Simulation summary

When the etch step (*O)3SiF + HF(g) + MeOH(g) → (*O)2SiF2 + *OH + CH3OH(g) (HF breaking the Si-O back bond, with MeOH as the proton's relay) on α-cristobalite SiO2(101) at a single-silanol coverage of 4.9 groups/nm² (1.63 nm² cell) is calculated with HSE06-D3(BJ)//r²SCAN+rVV10, the calculated thin-slab bandgap (before the etch step, surface states included) is 7.75 eV, the highest occupied level of the slab relative to the vacuum level before reaction is -9.15 eV, the LUMO level of the slab before the etch step (E_vac = 0) is -1.40 eV, the calculated thin-slab E_gap incl. surface states after reaction and desorption of any volatile product is 7.57 eV, the vacuum-referenced energy of the slab's highest occupied state after reaction and desorption of any volatile product is -9.19 eV and the E_LUMO − E_vac of the slab (after the step, any gaseous product desorbed) is -1.62 eV.
We ran PBEsol (partly with r²SCAN force constants) + T-matrix and Boltzmann transport on interstitial Mg in ZnInGaO4 (R3m) (ordered model, charge +2, no free-carrier scattering, 1e20 defects/cm³) (remark: the same calculation in r2SCAN missed its lab check on dopants that give free carriers; the defect's scattering is probably a little low; the real, disordered material conducts heat much less well) and found that its ⟨τph-def⁻¹⟩ at 0.5 THz (IFC perturbation only) is 0.027 ns⁻¹, its ⟨τph-def⁻¹⟩ at 1 THz (IFC perturbation only) is 0.36 ns⁻¹, its ⟨τph-def⁻¹⟩ at 1.5 THz (IFC perturbation only) is 2.1 ns⁻¹, its ⟨τph-def⁻¹⟩ at 2 THz (IFC perturbation only) is 11 ns⁻¹, its ⟨τph-def⁻¹⟩ at 3 THz (IFC perturbation only) is 110 ns⁻¹ and its ⟨τph-def⁻¹⟩ at 4 THz (IFC perturbation only) is 120 ns⁻¹.